First-principles data

crystal & symmetry & theory & result \\
\hline
K2TaSbO6 & Fm-3m, #225 & DFT (r2SCAN) & electronic band gap at the r2SCAN level without SOC 3.36 eV \\
PtSnO4 & P2/m & DFT (r2SCAN) & formation energy relative to the convex hull 27 meV atom⁻¹; atomisation energy per atom 4.60 eV per atom; crystallographic density D_x 9.10 g/cm^3; heat of formation with spin-orbit effects included -1.235 eV per atom \\
C16H13BrO & P-1, #2 & r²SCAN+rVV10 shifted to the HSE06 gap & refractive index at 589 nm in a direction 8° from the b axis 1.61; RI at 589 nm (vibration direction 5° from a) 1.94; refractive index at 589 nm for light polarized nearly perpendicular to the ab plane 2.31 \\
Co3IrGa4 & I4/mmm, #139 & DFT (r2SCAN) & interband part of Im ε(ω) at a photon energy of 3 eV 11; interband part of Im ε(ω) at a photon energy of 5 eV 7.5 \\